Calculated properties

reaction [Au(H<sub>2</sub>O)<sub>4</sub>]³⁺ + C<sub>2</sub>H<sub>3</sub>O<sub>2</sub>⁻ ⇌ [Au(C<sub>2</sub>H<sub>4</sub>O<sub>2</sub>)(OH)(H<sub>2</sub>O)<sub>2</sub>]²⁺ + H<sub>2</sub>O in aqueous solution, ligand, in any protonation state: acetate by LC-ωPBE-D3(BJ)/SMD//B3LYP-D4 with no outer waters (remark: the same calculation in ωB97M-V/SMD missed its lab check; the method's mean absolute error on like measurements is 8.8 log units) → log stability constant (log₁₀ K) at 25 °C 27.2
the aqueous equilibrium [Fe(H2O)6]²⁺ + C6H5N3 ⇌ [Fe(C6H5N3)(H2O)5]²⁺ + H2O, ligand, in any protonation state: benzotriazole by r2SCAN-D4/SMD//B3LYP-D4 with no outer waters (remark: the same calculation in ωB97M-V/SMD missed its lab check; the method's mean absolute error on like measurements is 8.8 log units) → log stability constant (log₁₀ K) at 25 °C 0.3